Simulation summary

r2SCAN-D4//PBE0-D3(BJ) gives the gas-phase reaction WOBr3 → WBr3 + O (remark: not checked against measurements) a heat of reaction, ΔH, at 298 K of 694.6 kJ mol⁻¹.
ωB97M-V//ωB97X-D3(BJ) predicts that the gas-phase abstraction Ni(dmap)2 + OH → Ni(CH3N(CH3)CH2C(CH3)O)(dmap) + H2O (dmap: 1-dimethylamino-2-propoxide) (remark: this method missed its lab check on transition metals' reaction enthalpies) has a reaction enthalpy ΔHr (298 K) of -152.1 kJ mol⁻¹, a ΔrG(100 °C, 1 bar) of -170.7 kJ mol⁻¹, a ΔrG(200 °C, 1 bar) of -175.0 kJ mol⁻¹, a ΔrG(300 °C, 1 bar) of -179.1 kJ mol⁻¹ and a ΔrG(400 °C, 1 bar) of -183.1 kJ mol⁻¹.
r2SCAN-D4//ωB97X-D3(BJ) gives the gas-phase reaction Hf(CH3)2Cp2 + C6H5OH → Hf(OC6H5)(CH3)2Cp + CpH (second reactant: a molecular model of a phenolic hydroxyl; surface modeled: an oxidised carbon mask, or a resist) (remark: not checked against measurements) a reaction enthalpy ΔHr (298 K) of -0.3 kJ mol⁻¹.
PW6B95-D3(BJ)//ωB97X-D3(BJ) predicts that the gas-phase abstraction Ru(acac)2(CO)2 + H → Ru(CH3C(O)CHC(CH2)O)(acac)(CO)2 + H2 (acac: acetylacetonate) (remark: the same calculation in ωB97M-V missed its lab check on transition metals' reaction enthalpies) has a reaction enthalpy ΔHr (298 K) of -42.9 kJ mol⁻¹.
ωB97M-V//PBE0-D3(BJ) gives the gas-phase reaction LaF3 + H2O → LaF2(OH) + HF (remark: not checked against measurements) a ΔrH(298 K) of 61.2 kJ mol⁻¹, a Gibbs energy change on reaction at 298 K and 1 bar of 59 kJ mol⁻¹, a Gibbs energy change on reaction at 500 K and 1 bar of 58 kJ mol⁻¹ and a Gibbs energy change on reaction at 700 K and 1 bar of 55 kJ mol⁻¹.
PW6B95-D3(BJ)//ωB97X-D3(BJ) gives the gas-phase addition MoO2Br2 + BCl3 → MoO(BCl2O)Br2Cl (remark: not checked against measurements) a reaction enthalpy ΔHr (298 K) of -49.3 kJ mol⁻¹.
r2SCAN-D4//ωB97X-D3(BJ) gives the gas-phase abstraction Ir(EtCp)(cod) + CH3 → Ir(cyclo[C(CH2CH2)CHCHCHCH])(cod) + CH4 (cod: 1,5-cyclooctadiene) (remark: the same calculation in ωB97M-V missed its lab check on transition metals' reaction enthalpies) a reaction enthalpy ΔHr (298 K) of -17.6 kJ mol⁻¹.
PBE0-D3(BJ)//ωB97X-D3(BJ) gives the gas-phase reaction Si(CH3)3(NHSi(CH3)3) + cyclo[NHSiH2NHSiH2] → Si(CH3)3(NHSiH2NHSiH2NHSi(CH3)3) (second reactant: a molecular model of a silazane ring of two Si; surface modeled: silicon nitride) (remark: not checked against measurements; a structure keeps a stray imaginary mode) a reaction enthalpy ΔHr (298 K) of -111.9 kJ mol⁻¹.